## underdense amorphous InGaZnO4 of density 5.53 g/cm³, O atom (bonded to 1 In and 2 Ga; 2.77 Å from the defect) at an O vacancy holding one H (charge -1; as H on metal; the missing O was bonded to 1 Ga and 2 Zn; nearest metals Ga at 1.8 Å, Zn at 2.1 Å, Zn at 2.6 Å, In at 2.9 Å and Ga at 3.1 Å)
r2SCAN results
remark: not checked against measurements; a learned potential made the glass; the structure isn't a minimum in HSE06; it may ionize in a larger cell; metals trap two of the electrons, and in HSE06 such forms are almost never as stable as charge +1; includes a lasting rearrangement of the glass; without the cell's charged background, about 0.2 eV higher per unit of positive charge; with the core hole its sign may differ
initial-state O 1s core-level binding energy shift relative to the O average in the defect-free film: -0.19 eV
initial-state contribution to the O 1s binding energy shift, referenced to the same atom with no defect present: -0.06 eV